DFT results

Sr3In2Si4 in C2/m | HSE06 | computed energy gap: 0.00 eV
SrCeNi2Ge4 in Amm2 | r²SCAN | mean Bader atomic volume of strontium: 17.7 Å^3 | mean Bader atomic volume of cerium: 21.0 Å^3 | mean Bader atomic volume of nickel: 14.9 Å^3 | mean Bader atomic volume of germanium: 21.2 Å^3